Calculated properties

PBE run on Sc2AlN3 (space group P-3m1), (10-10) surface, 8.1 Å film finished: mean distance to the closest neighbouring atom = 2.007 angstrom, distance between the top and bottom atomic planes of the slab = 6.771 angstrom, shortest interatomic distance = 1.893 angstrom
PBEsol run on Y2ScInN4 (space group P4mm), (110) surface, 9.5 Å film finished: mean distance to the closest neighbouring atom = 2.259 angstrom, distance between the top and bottom atomic planes of the slab = 7.200 angstrom, shortest interatomic distance = 2.144 angstrom
r2SCAN run on SrGe2 (space group P-3m1), (11-20) surface, 8.2 Å film finished: mean distance to the closest neighbouring atom = 2.770 angstrom, distance between the top and bottom atomic planes of the slab = 6.592 angstrom, shortest interatomic distance = 2.487 angstrom
PBE run on MoGeSi (space group #107), (1 0 0) face, 4.9 Å thick film finished: mean distance to the closest neighbouring atom = 2.504 angstrom, distance between the top and bottom atomic planes of the slab = 3.649 angstrom, shortest interatomic distance = 2.364 angstrom
PBE run on Nb₂Se₃ (space group #11), (0 1 0) face, 5.2 Å thick film finished: mean distance to the closest neighbouring atom = 2.534 angstrom, distance between the top and bottom atomic planes of the slab = 4.394 angstrom, shortest interatomic distance = 2.486 angstrom
PBEsol run on Al₃Ni₂, (0001) slab, roughly 10 Å in thickness, outermost Al sites occupied by Ti finished: mean distance to the closest neighbouring atom = 2.404 angstrom, distance between the outermost atomic planes = 8.183 angstrom, nearest-neighbor distance between a substituted site and the rest of the film = 2.362 angstrom
PBEsol run on YSc₂In₂N₅ (space group #12), (1 0 0) face, 9.4 Å thick film finished: mean distance to the closest neighbouring atom = 2.170 angstrom, distance between the top and bottom atomic planes of the slab = 8.037 angstrom, shortest interatomic distance = 2.012 angstrom
PBE run on manganese phosphide, (001) slab, roughly 9 Å in thickness, outermost P sites occupied by Sb finished: mean distance to the closest neighbouring atom = 2.348 angstrom, distance between the outermost atomic planes = 9.249 angstrom, nearest-neighbor distance between a substituted site and the rest of the film = 2.734 angstrom
PBEsol run on CuZn (space group #166), (101̄0) face, 3.8 Å thick film finished: mean distance to the closest neighbouring atom = 2.482 angstrom, distance between the top and bottom atomic planes of the slab = 2.394 angstrom, shortest interatomic distance = 2.462 angstrom
PBE run on cubic Ag2O (space group Pn-3m), (111) surface, 5.6 Å film finished: mean distance to the closest neighbouring atom = 2.086 angstrom, distance between the top and bottom atomic planes of the slab = 4.290 angstrom, shortest interatomic distance = 2.055 angstrom
rev-vdW-DF2 run on PbSb₂Te₄ (space group #166), two-dimensional (2D) nanosheet, N = 2 layers finished: mean distance to the closest neighbouring atom = 3.102 angstrom, distance between the outermost atomic planes = 25.21 angstrom, average layer-to-layer distance = 13.97 angstrom
PBE run on indium (space group #194), (0001) face, 19.4 Å thick film finished: mean distance to the closest neighbouring atom = 3.343 angstrom, distance between the top and bottom atomic planes of the slab = 16.36 angstrom, shortest interatomic distance = 3.319 angstrom